According to PET-OMat-S (machine-learned potential), V$_{Si}$[0] in BaNi$_{2}$Si (P6$_{3}$/mmc) (vs. pure elements, 32 atoms/cell) has a formation energy of 3.33 eV. According to HSE06, V$_{La}$[0] in GeLaZr (P4/nmm) (vs. pure elements, 24 atoms/cell) (remark: doubtful: it includes the strain energy of another functional's geometry) has a formation energy of 3.14 eV. According to r²SCAN+SOC, Sn$_{Ti}$[0] in S$_{8}$SnTi$_{2}$W (C2/m) (vs. pure elements, 36 atoms/cell) (remark: doubtful: it includes the strain energy of another functional's geometry) has a formation energy of 3.24 eV. At the SevenNet-0 (machine-learned potential) level, V$_{Ru}$[0] in Co$_{2}$RuW (P4/mmm) (vs. pure elements, 32 atoms/cell) shows a formation energy of 2.00 eV.